When TaMo2C2 [C2/m] is calculated with r2SCAN+rVV10, the volume is 12 Å³ per atom.

When Mn3Ni [#194] is calculated with r2SCAN, the formation energy is 0.3 eV per atom.

When a neutral Sn-on-Rh antisite (10-fold site) in Rh5Sn7 [I4mm] (36-atom cell, Sn-rich) is calculated with OFR2 (remark: doubtful: it includes the strain energy of another functional's geometry), the formation energy is 0.8 eV.

We ran PBEsol on the neutral v_Au defect (6-fold site) in SrAu3Sn3 [#59] (28 atoms/cell) and found that its density of states within about 0.4 eV of the Fermi level is 0.348 states/eV per atom.

When the neutral v_Ga defect (14-fold site) in CrRh4Ga3 [#166] (32 atoms/cell) is calculated with r2SCAN, the mean outward shift of the defect site's first shell of neighbours is -0.022 Å and the largest shift of a host atom is 0.085 Å.

We ran HSE06 on the (10-11) surface plane of geikielite (MgTiO3) (4.2-Å-thick slab) and found that its surface energy is 1.1 J/m².

When Ru2Co4Cu [#156] is calculated with PBEsol, the density of states within about 0.4 eV of the Fermi level is 1.038 states/eV per atom, the spin polarisation near the Fermi level is -29.20 %, the shear modulus (Hill average) is 117.5 GPa, the Young's modulus (Hill average) is 303.6 GPa, the elastic constant C11 is 434.7 GPa and the elastic constant C12 is 180.6 GPa.

We ran PBEsol on Sr2PdGa3 [#187] and found that its density of states within about 0.2 eV of the Fermi level is 0.616 states/eV per atom, its shear modulus (Hill average) is 25.41 GPa, its Young's modulus (Hill average) is 65.09 GPa, its elastic constant C11 is 108.3 GPa, its elastic constant C12 is 46.33 GPa and its elastic constant C13 is 33.92 GPa.

When the neutral v_Bi defect in Ga2SbBi [#115] (vs. pure elements, 32 atoms/cell) is calculated with r2SCAN+D3(BJ) (remark: doubtful: it includes the strain energy of another functional's geometry), the formation energy is 2.6 eV.

When the B_O defect (site 2 of 2) in Ba2Ir3O9 [#197] (1 of 18 replaced) is calculated with HSE06, the density of states within about 0.4 eV of the Fermi level is 0.245 states/eV per atom.

We ran PBEsol on the Lu_Sr defect in Sr2ScBiO6 [#148] (1 of 8 replaced) and found that its computed widest gap near the Fermi level is 1.942 eV and its computed gap between filled and empty levels is 0.000 eV.

When the BaHfWN4 (110) surface [#11] (7.9-Å-thick slab) is calculated with TPSS (remark: doubtful: it includes the strain energy of another functional's geometry), the surface energy is 0.8 J/m².